We ran RPBE at r²SCAN's lattice on the La-Si pair (La_Zr–Si_Zr) in monoclinic O₂Zr [P2₁/c, No. 14] (charge -1, C1 symmetry, local vibrational mode: the highest of 3, mainly a stretch of O-Si) (remark: its lab check passed, but had no case like this) and found that its harmonic frequency is 933 cm-1. When the band of the Si-O stretch of OH bonded to Si (mixed with the motion of the slab's own bonds; bend of OH bonded to Si; the lower in wavenumber of 2 such; one mode per cell) at the reacting site after the step O-HfI3* + H2S → O-HfI2(SH)* + HI (earlier: HfI4 binds at O-H and loses I as HI) on alpha-cristobalite SiO₂ (101) surface carrying 4.9 × 10¹⁴ single silanols/cm² (simulation cell of 1.6 nm²) is calculated with DFT-PBEsol (remark: such values missed their lab check in r2SCAN+rVV10; the product may have lower forms), the harmonic vibrational frequency is 933 cm-1.